Computed values

At the RPBE level, a single Ti adatom on Co(0001) under 1.5% of biaxial compression shows a closest Co separation at the energetically most favourable adsorption site of 2.27 angstrom, a vertical adatom height in the most favourable adsorption site, referenced to the clean surface's outermost atom of 1.72 angstrom, a Bader charge at the preferred adsorption site of 0.96 e and an absolute Hirshfeld spin moment of the adatom at its most stable site of 1.12 μ_B.

According to GGA-PBEsol, a single Co adatom on a (1×1) Co monolayer on Ru(0001) (remark: it's partly embedded in the top layer; the added element's arrangement is assumed) has a closest Co separation at the energetically most favourable adsorption site of 2.17 angstrom, a vertical adatom height in the most favourable adsorption site, referenced to the clean surface's outermost atom of 0.89 angstrom and an absolute Hirshfeld spin moment of the adatom at its most stable site of 1.85 μ_B.